First-principles data

Calculations on a thin film exposing the (010) face of ordered InP0.4Sb0.6 (about 9 Å thick (on the ordered crystal's own axes)) with GGA-PBEsol yield a unit-cell parameter a of 3.928 Å, a b-axis length of 21.63 Å, an average nearest-neighbor distance ⟨dNN⟩ of 2.793 Å and a thickness t measured between outermost atomic centres of 5.978 Å. With r²SCAN, we obtain for Ti2Al2Hf2C5 [#166] a unit-cell parameter a of 3.339 Å and a unit-cell edge length c of 41.43 Å.